Calculated properties

When the reaction O-H* + HfCl4 → O-HfCl3* + HCl at a full inhibitor layer of tris(dimethylamino)(methyl)silane (bound by SiMe(NMe2)3 + H* → SiC5H15N2* + C2H7N; 1.4 per nm²), less one molecule per cell, on amorphous SiO2 with 4.1 OH per nm² (1.45 nm² cell, gas at 10 Pa) is calculated with transition-state theory on ωB97M-V//r2SCAN+rVV10 (remark: not checked against measurements; one patch of a glass that a learned potential made; the slab has a lower form; with estimated vibrations), the log10 of the net turnover frequency in s⁻¹ at 150 °C, neglecting competing reactions is 4.0, the log10 of the net turnover frequency in s⁻¹ at 250 °C, neglecting competing reactions is 4.1 and the log10 of the net turnover frequency in s⁻¹ at 350 °C, neglecting competing reactions is 4.1.